Calculated properties

Vanadium impurity atoms dissolved in hexagonal hafnium diboride (P6/mmm) (element-rich limits at μ$_i$ = μ$_i$(pure element) or where a vacancy formation energy reaches zero, other compounds neglected) was studied in optB86b-vdW on r²SCAN geometries (remark: the same calculation in r2SCAN missed its lab check; may not be converged with the cell's size; this route is in doubt), where its Q (V_Hf mechanism, equilibrium, Hf-rich, from the most stable site) equals 10.39 eV and its Q (V_Hf mechanism, equilibrium, B-rich, from the most stable site) equals 7.26 eV.

Within r²SCAN ΔSCF on r²SCAN+rVV10 geometries, a C atom (in C4H12NSi; bonded to 3 H and C; one of 2 alike) of the adsorbed product of the step O-H* + SiH2(NEt2)2 → O-SiH2(NEt2)* + HNEt2 on Si(100)-(2×1):H,OH with one of each on every dimer and all OH along the same edge of the row (surface coverage 0.85 nm⁻²) (remark: its lab check passed, but had no case like this; the surface is metastable, as it has a lower form; the product may have lower forms) is found to have a C 1s core-level binding energy (CLBE, from the surface's pre-adsorption vacuum level, aligned to one measured peak) of 289.72 eV.

Within rev-vdW-DF2, the reaction 19/2 HfSi(s) + HfCpCl3(g) → 19/4 HfSi2(s) + 5 HfC(s) + 3/4 HfCl4(g) + 5/2 H2(g) (remark: this method missed its lab check, putting depositions too far uphill) is found to have a ΔE$_{rxn}$ (electronic) of -2.55 eV, a free energy of reaction, ΔG$_r$, at 200 °C and a partial pressure of 1 bar for each gas of -4.45 eV, a free energy of reaction, ΔG$_r$, at 300 °C and a partial pressure of 1 bar for each gas of -4.69 eV and a free energy of reaction, ΔG$_r$, at 400 °C and a partial pressure of 1 bar for each gas of -4.94 eV.

hexagonal boron nitride (P6$_3$/mmc) (hexagonal layered structure, (0001) plane sheared in [1$\bar{1}$00], with the other stresses fully relaxed) was studied in r²SCAN+rVV10 (remark: this method missed its lab check), where its ideal shear strength (ISS) taken as the first peak in true stress equals 0.36 GPa and its normalized ideal shear strength τ$_{max}$/G equals 0.057.

Si nitride Si-N bond cleavage by OH⁻ (SiF$_3$-NHSiH$_3$ cluster, aqueous phase) (associative attack at 1 molar etchant, with 2 more water molecules included explicitly) was studied in r²SCAN-D4/SMD//B3LYP-D4 (remark: this method missed its lab check; ωB97M-V's Si-N barriers are far below those from measured etch rates), where its overall free-energy barrier ΔG‡ (25 °C, largest climb from the reactants or any earlier minimum) equals 49.3 kJ mol⁻¹ and its log10 of the Eyring rate constant per bond (s⁻¹) at 25 °C and 1 M etchant equals 4.2.

Within DFT-PBEsol, antipolar orthorhombic (Pbca) ZrO2 with La on 6.25% of the cation sites and Ta on 6.25% of the cation sites (clamped to the polar phase's (001) plane at +2% biaxial strain, in its own lowest orientation, one quasi-random Zr28La2Ta2O64 cell) (remark: not checked against measurements) is found to have a calculated VBM–CBM gap (counting any defect levels) of 3.38 eV.

A B-for-C substitution adjacent to a Mg-for-Si substitution in 4H-silicon carbide (P6$_3$mc) (4H polytype, charge -2, spin 1/2, on the quasi-cubic site of C and the quasi-cubic site of Si, about C3v symmetry, nucleus: C with 3 Si at 1.81 to 1.82 Å and 1 Mg at 2.07 Å, 3.43 Å from the atom with the most spin, mean of 3 alike) was studied in DFT-HSE06, where its smallest-magnitude principal value of the ¹³C hyperfine tensor equals 9.12 MHz, its middle principal component of the carbon-13 HFC tensor (ordered by magnitude) equals 9.14 MHz, its largest-magnitude principal component of the carbon-13 HFC tensor equals 16.8 MHz and its core spin-polarisation contribution to the ¹³C Fermi contact term equals -2.30 MHz.

Within binary-encounter-Bethe (BEB) theory on G0W0 levels//ωB97X-D3(BJ), gaseous CH4 (name: methane) (remark: not checked against measurements) is found to have an electron-impact ionisation rate coefficient for Maxwellian electrons at kT = 2 eV of 2.3e-17 m³/s, an electron-impact ionisation rate coefficient for Maxwellian electrons at kT = 3 eV of 3.3e-16 m³/s, an electron-impact ionisation rate coefficient for Maxwellian electrons at kT = 5 eV of 3.2e-15 m³/s and an electron-impact ionisation rate coefficient for Maxwellian electrons at kT = 10 eV of 2.1e-14 m³/s.

a single Ir adatom at a B step (with a triangular microfacet) of Hf(0001) was studied in DFT-PBEsol (remark: the adatom is metastable, as it's lower once it enters or rearranges the surface), where its distance to the nearest Hf atom at the step's foot equals 2.47 angstrom and its size of the Hirshfeld local spin moment at the step foot equals 0.00 Bohr magnetons.

Within r²SCAN+rVV10 with HSE06 band edges, the Ti interstitial in rock-salt lead selenide (remark: a lower state may be missing; a charge may not be stable; such peaks were too low in GaN; this method missed its lab check on levels) is found to have an emission peak energy for radiative hole capture in charge state +3 of 0.30 eV.

Within RPBE//r²SCAN+rVV10, the reaction Zr(hfac)3* + F* → Zr vacancy + ZrF(hfac)3(g) at a top Zr atom (originally bonded to 6 F) on amorphous ZrF4 (1.39 nm² cell) (remark: not checked against measurements; a state may be metastable; crowded by its periodic images; one site of one small amorphous model) is found to have an E$_{des}$ of the etch product of -2.71 eV.

the dissociation of SiFI3* into SiI3* and F* on the Si-terminated HfSi(210) surface (lattice parameters b < c < a) was studied in rev-vdW-DF2 (remark: it probably has a faster way to split), where its breaking F-Si bond distance at the TS equals 2.83 angstrom, its magnitude of the TS imaginary frequency with the slab atoms held fixed equals 66 1/cm, its net Bader charge on the adsorbate in the activated complex equals -1.28 e and its ΔE$_{ZPE}$‡ for the forward reaction equals -0.02 eV.

Within r²SCAN with HSE06 band edges, the Na interstitial in cubic MgZn$_3$Se$_4$ (P$\bar{4}$3m) (ordered alloy, chemical potentials referenced to the elemental phases) (remark: a lower state may be missing; not checked against measurements) is found to have a formation energy ΔE$_f$ with the Fermi level at the center of the bandgap of -0.34 eV and a favoured charge state with the Fermi energy at the middle of the band gap of 1 e.

The band of the twist of NH2 bonded to Hf and Si (mixed with the rock of NH2 bonded to Hf and Si; the 3rd highest in wavenumber of 3 such; one mode per cell) at the reacting site after the step N-H* + HfBr4 → N-HfBr3* + HBr on β-phase Si$_3$N$_4$ (0001) surface with areal densities of 6.0 NH$_2$/nm² and 6.0 NH/nm² (supercell cross-section 1.5 nm²) was studied in rev-vdW-DF2 (remark: not checked against measurements; the product may have lower forms; less sure, as it couples to atoms that were held), where its infrared intensity per cell for polarization perpendicular to the surface equals 1.1 km/mol.

Within HISS, an O vacancy near the interface of monoclinic ZrO2(001) on amorphous SiO2 (4.6 Å into the amorphous SiO2 from interface 2, at a site bonded to 2 Si, Fermi level at the VBM of monoclinic ZrO2, against O2 molecules) (remark: one site in one model; not checked against measurements) is found to have a formation energy (q = +1) of 4.04 eV and a formation energy (q = 0) of 6.13 eV.

Within LAK on r²SCAN geometries, an O atom (bonded to 1 In and 2 Ga; 3.92 Å from the defect) at an O vacancy holding one H (charge -1; as H on metal; the missing O was bonded to 1 In and 2 Ga; nearest metals In at 1.8 Å, Ga at 2.0 Å, Ga at 2.2 Å, Ga at 3.3 Å and Ga at 3.5 Å) in non-crystalline In-Ga oxide of metal composition In:Ga = 1:5 (remark: such values missed their lab check; a learned potential made the glass; metals trap two of the electrons, and in HSE06 such forms are almost never as stable as charge +1) is found to have a C_Q (e²qQ/h) of ¹⁷O of 4.59 MHz.

Within transition-state theory on RPBE with r²SCAN+rVV10's prefactor, a Fe adatom on bare NiAl(110) (remark: the same calculation in r2SCAN+rVV10 missed its lab check on barriers) is found to have a hopping rate per path in the second easiest direction at 25 °C of 130000 s⁻¹, a hopping rate per path in the second easiest direction at 100 °C of 3.9e+06 s⁻¹, a hopping rate per path in the second easiest direction at 250 °C of 1.9e+08 s⁻¹ and a hopping rate per path in the second easiest direction at 400 °C of 1.6e+09 s⁻¹.

A Ge-for-Al substitution adjacent to a Zn-for-Al substitution in α-alumina (R$\bar{3}$c) (charge -1, spin 1/2, about C3 symmetry, nucleus: Al with 6 O at 1.83 to 1.99 Å, 2.82 Å from the atom with the most spin, mean of 3 alike) was studied in DD-PBE0 on HSE06 geometries (remark: this charge is never the stable one), where its e²qQ/h of ²⁷Al equals 3.16 MHz and its site spin magnetisation (Voronoi-cell integration) equals -0.001 electrons.

Within DFT-r2SCAN, Cu diffusion along the Σ7 (321)[-111] symmetric tilt grain boundary in fcc Rh (remark: this method missed its lab check) is found to have an activation energy Q for diffusion parallel to [$\bar{1}$11], incl. any defect formation of 1.90 eV and an activation energy Q for diffusion parallel to [1$\bar{4}$5], incl. any defect formation of 1.92 eV.

The Ni interstitial in 2H-molybdenum ditelluride was studied in DFT-HSE06 (remark: a lower state may be missing; this method missed its lab check on levels), where its E$_{ZPL}$ (electron capture, initial charge +1) equals 0.71 eV, its Franck–Condon relaxation energy on electron trapping by the +1 charge state equals 0.13 eV, its avg. phonon energy (e⁻ capture at q = +1) equals 22 meV, its lower bound on the Huang–Rhys factor S for electron capture in charge state +1 equals 6.1, its classical CC-diagram barrier to nonradiative electron trapping by a defect of charge +1 equals 0.65 eV and its PL peak position for radiative electron capture by the +1 charge state equals 0.58 eV.

Within r²SCAN+rVV10, the reaction Ba(CO)* + 2 F* → Ba vacancy + BaF2(CO)(g) at a top Ba atom (originally bonded to 7 F) on BaF2(111) (1.48 nm² cell) (remark: not checked against measurements) is found to have an E$_{des}$ of the etch product of 5.91 eV.

Within r²SCAN+rVV10, the etch reaction CuCl2(s) + Hacnac(g) → CuCl(acnac)(g) + HCl(g) (acnac = 4-iminopent-2-en-2-olate) of bulk CuCl$_2$ crystal (C2/m) is found to have an overall energy of reaction per atom etched of 1.44 eV.

Within HSE06 ΔSCF, a Hf atom (bonded to 6 O at 1.95 to 2.33 Å; 3.3 Å from the defect's centre; 3.3 Å into the amorphous HfO2 from the SiO2/HfO2 interface nearest the channel's lower face) at an O vacancy (charge 0; 4.8 Å into the amorphous HfO2 from the SiO2/HfO2 interface nearest the channel's upper face) in a stack of HfO2/SiO2 on Si(110) (remark: atoms' shifts narrowly missed their lab check; one small model of the interface; a final state kept from drawing electrons into an empty level; the frozen core made Hf's shifts 21% too large in test molecules) is found to have a ΔBE(Hf 4f) vs. the interior mean of defect-free amorphous HfO$_2$ of -0.03 eV.

Within optB88-vdW//rev-vdW-DF2, adsorbed Ir(CH$_2$CHCH$_2$)(CO)$_3$ on Ir(111) with preadsorbed CO at 5.6 per nm² (cell cross-section 1.61 nm^2) (remark: the same calculation in rev-vdW-DF2 missed its lab check on clean surfaces; a bond is so stretched that an adsorbate may be little more than its pieces; a ligand is bound by another atom than usual; an adsorbed state may be short-lived; it may split as it lands) is found to have an adsorption energy difference from the bare surface (positive if weaker) of 0.62 eV.

a Si dangling bond back-bonded to three Si atoms near the SiO$_2$/Si(001) interface (0.7 Å into the Si from interface 2, total charge 0, reaction: Si-H → bare Si + H in a nearby bond) was studied in HSE06 + transition-state theory with a kT/h prefactor (remark: one path at one site in one model; this method missed its lab check), where its log₁₀ of the forward reaction rate (s⁻¹) including zero-point energy at 125 °C equals -15.9 and its log₁₀ of the forward reaction rate (s⁻¹) including zero-point energy at 400 °C equals -3.9.

Within HSE06 ΔSCF on r²SCAN geometries, an O atom (neighbours In at 2.17 Å (which has 5 O), In at 2.18 Å (4 O), In at 2.26 Å (6 O), In at 2.30 Å (6 O); 3.77 Å from the defect) at an O vacancy (charge 0; the missing O was bonded to 2 In and 1 Zn; nearest metals In at 1.5 Å, In at 1.9 Å, Zn at 2.1 Å, Zn at 3.6 Å and In at 3.6 Å) in non-crystalline In-Zn oxide of metal composition In:Zn = 2:1 (remark: not checked against measurements; a learned potential made the glass; includes a lasting rearrangement of the glass) is found to have an O 1s core-level binding energy shift relative to the O average in the defect-free film of -0.27 eV.

polar Pca2₁ HfO$_2$ with cation-site fractions of 6.25% Mg and 12.5% Ta (zero stress, one Hf$_{26}$Ta$_4$Mg$_2$O$_{64}$ SQS supercell, best unconstrained minimum-energy path found for switching 32 f.u.) was studied in DFT-r2SCAN (remark: not checked against measurements; the saddle is unconfirmed), where its ΔE$_{sw}$ (switching barrier) equals 29.9 meV per formula unit.

Within transition-state theory on RPBE-D3(0) on r²SCAN+rVV10 geometries, one Se atom on free-standing monolayer h-BN, Stone–Wales defected (side-asymmetric relaxed defect, upper side defined by convention) (remark: not checked against measurements; bonds of the sheet break open; new bonds form within the sheet; a lower site may be missing; the atom heals the defect; the atom probably desorbs more easily than it passes; rough, by a factor of ten or more; no tunnelling) is found to have a decadic log of the permeation rate constant (s⁻¹) from the landing site, approach from above, 25 °C of -53.7 and a decadic log of the permeation rate constant (s⁻¹) from the landing site, approach from above, 400 °C of -17.0.

Within HSE06 on r²SCAN geometries, germanium-doped AlSb (F-43m) with a dopant concentration of 5.4×10²⁰ atoms/cm³ (3.12% of the aluminum replaced) (periodically repeated neutral impurity, at the pure host's r2SCAN+rVV10 lattice constants, SOC not included) (remark: not checked against measurements; one dopant per cell can't show mixed charge states) is found to have a no. of free carriers per dopant (host conduction or valence band) of 0.00.

Within HSE06-D3(BJ) on r²SCAN+rVV10 geometries, parallel-stacked bilayer WSi$_2$N$_4$ (AbBcBbA BcCaCcB) (P = 1 GPa along the layer normal, ABC notation starting at the bottom, uppercase for anion sites) (remark: not checked against measurements) is found to have an electrostatic potential of the top vacuum region relative to the bottom one of 159.3 mV.

diffusion of the pair of substitutional Co and a vacancy on Ni sites in bulk MnP-type NiSi was studied in DFT-r2SCAN (remark: not checked against measurements), where its migration energy barrier equals 2.73 eV.

the reaction Mo(CH2CHCH2)Cp(CO)2* + H* → MoCp(CO)2* + CH3CHCH2* on Mo(110) precovered with 4.6 H per nm² (1.75 nm² cell) was studied in harmonic transition-state theory on optB88-vdW//rev-vdW-DF2 (remark: the same calculation in rev-vdW-DF2 missed its lab check on clean surfaces' barriers; a bond is so stretched that an adsorbate may be little more than its pieces; an adsorbed state may be short-lived; a lower path, on which other bonds change too, may exist; the barrier may be too low, as DFT didn't follow the whole path; DFT didn't follow the whole path; may be too fast, as any rise to the separated fragments isn't counted), where its log10 k$_{fwd}$ (s⁻¹ per site, unit coverages) at 200 °C equals 1.6, its log10 k$_{fwd}$ (s⁻¹ per site, unit coverages) at 300 °C equals 3.6 and its log10 k$_{fwd}$ (s⁻¹ per site, unit coverages) at 400 °C equals 5.0.